Calculated properties

1. CNH adsorbed on Al/Ni-terminated NiAl(110): rev-vdW-DF2 shortest bond from adsorbate C to surface Ni 1.89 Å, shortest bond from adsorbate C to surface Al 1.98 Å, shortest bond from adsorbate N to surface Al 1.94 Å, shortest bond from adsorbate N to surface Ni 2.08 Å, C-N bond length within the adsorbate 1.36 Å, N-H bond length within the adsorbate 1.03 Å
2. cyclo[C(CH2CH3)CH2CH2CH2CH2] adsorbed on Ni(111): rev-vdW-DF2 (remark: some starts fell apart, so it may be short-lived) shortest bond from adsorbate C to surface Ni 2.02 Å, longest C-C bond length within the adsorbate 1.55 Å
3. CH3NC adsorption on Ni-terminated δ-Ni2Si(100), axes ordered b < a < c: rev-vdW-DF2 shortest bond from adsorbate C to surface Ni 1.78 Å, shortest bond from adsorbate N to surface Ni 1.98 Å, longest C-N bond length within the adsorbate 1.45 Å, C-H bond length within the adsorbate 1.10 Å